According to rVV10, trigonal HfPtTi2S8 (P3m1) has an isotropic shear modulus μ (Hill approximation) of 27.44 GPa, a Hill-averaged Young's modulus of 67.96 GPa, an elastic constant C11 of 144.4 GPa, an elastic constant C12 of 35.25 GPa, an elastic constant C13 of 15.56 GPa and an elastic constant C33 of 42.10 GPa.
At the DFT-LDA level, tetragonal ordered Cd0.2Hg0.4Zn0.4Se (I-4m2) shows an isotropic shear modulus μ (Hill approximation) of 19.75 GPa, a Hill-averaged Young's modulus of 53.56 GPa, an elastic constant C11 of 93.04 GPa, an elastic constant C12 of 37.13 GPa, an elastic constant C13 of 54.37 GPa and an elastic constant C33 of 79.52 GPa.
According to PET-OMAD-S (machine-learned potential), orthorhombic ordered KNa0.5Li0.5ZnSe2 (C222) has an isotropic shear modulus μ (Hill approximation) of 11.82 GPa, a Hill-averaged Young's modulus of 30.69 GPa, an isotropic Poisson ratio (VRH) of 0.298, a longitudinal wave speed cL in a polycrystal of 3.261 km/s, a polycrystalline transverse sound velocity of 1.749 km/s and an elastic-constant Debye temperature TD of 202.1 K.
At the EAM (force field) level, TaMo7 (P4/mmm) shows an isotropic shear modulus μ (Hill approximation) of 116.8 GPa, a Hill-averaged Young's modulus of 304.7 GPa, an elastic constant C11 of 412.9 GPa, an elastic constant C12 of 191.1 GPa, an elastic constant C13 of 174.2 GPa and an elastic constant C33 of 424.3 GPa.
At the SevenNet-l3i5 (machine-learned potential) level, CsNdO2 (R-3m) shows an isotropic shear modulus μ (Hill approximation) of 35.32 GPa, a Hill-averaged Young's modulus of 90.84 GPa, an elastic constant C11 of 153.5 GPa, an elastic constant C12 of 53.22 GPa, an elastic constant C13 of 29.35 GPa and an elastic constant C33 of 117.4 GPa.
At the EAM (force field) level, monoclinic FeCo3Ni2 (P2/m) shows an isotropic shear modulus μ (Hill approximation) of 62.60 GPa, a Hill-averaged Young's modulus of 167.1 GPa, an isotropic Poisson ratio (VRH) of 0.335, a longitudinal wave speed cL in a polycrystal of 5.378 km/s, a polycrystalline transverse sound velocity of 2.680 km/s and an elastic-constant Debye temperature TD of 401.1 K.
At the DFT (PBEsol) level, monoclinic ordered Fr2KI0.5Br2.5 (Cm) shows an isotropic shear modulus μ (Hill approximation) of 5.60 GPa, a Hill-averaged Young's modulus of 14.57 GPa, a maximum zone-centre vibrational frequency of the computational cell of 120.9 1/cm, a ΔE_mix vs. P-3m1 Fr2KI3 and P-3m1 Fr2KBr3 of 2.605 meV atom⁻¹, an isotropic Poisson ratio (VRH) of 0.302 and a longitudinal wave speed cL in a polycrystal of 2.084 km/s.
According to DFT (PBEsol), tetragonal K2GaF5 (P4/mmm) has an isotropic shear modulus μ (Hill approximation) of 11.70 GPa, a Hill-averaged Young's modulus of 30.47 GPa, an elastic constant C11 of 42.89 GPa, an elastic constant C12 of 4.97 GPa and an elastic constant C13 of 12.56 GPa.